Calculated properties

r2SCAN+U run on Zn6Ni23FeO30 (#8) finished: Young's modulus = 253 GPa